formula; space group; method; remark; top zone-centre optical mode [cm⁻¹]
ZnPb4Te5; #12; GFN1-xTB (tight binding); without LO-TO splitting; 154